{"compound": "CuZnHgBSe4", "space_group": "I-4", "method": "AM05+U", "harmonic mean of the directional hole effective masses [m₀]": 0.315}
{"compound": "triclinic Na2AlGaS3Te", "space_group": "P1, no. 1", "method": "MACE-MPA-0 (machine-learned potential)", "Hill shear modulus [GPa]": 11.66, "VRH-averaged elastic modulus E [GPa]": 30.96, "maximum zone-centre vibrational frequency of the computational cell [cm-1]": 407.4, "Voigt-Reuss-Hill Poisson ratio ν_VRH": 0.328, "longitudinal sound speed in the polycrystalline material [km/s]": 3.916, "speed of sound (shear waves, polycrystal) [km/s]": 1.982}
{"compound": "tetragonal cesium cadmium phosphide (CsCd4P3)", "space_group": "P4/mmm, no. 123", "method": "HSE06", "theoretical electronic band gap [eV]": 1.03}
{"compound": "monoclinic Ba2Bi2O2Se3", "space_group": "C2/m, no. 12", "method": "DD-r2SCANH", "theoretical E_g^dir [eV]": 2.213}
{"compound": "monoclinic Sr5Te2S2Se", "space_group": "C2/m, no. 12", "method": "PBEsol", "theoretical electronic band gap [eV]": 1.59}
{"compound": "ZrTiGe2Si2", "space_group": "C2", "method": "PBEsol+DMFT", "maximum dynamically screened moment of a d shell in the paramagnetic state [μ_B]": 0.095, "largest instantaneous d-shell magnetic moment [μ_B]": 1.621, "quasiparticle mass renormalization": 1.063}
{"compound": "hexagonal intermetallic MgRh5", "space_group": "P-62m, no. 189", "system": "on the lattice of MgCu5", "method": "PBEsol", "ρ(300 K) [uOhm cm]": 17.9}
{"compound": "tetragonal Mg5S4Te", "space_group": "I-4m2, no. 119", "method": "r2SCAN+D3(BJ)", "cell volume per atom [Å³/atom]": 24.2}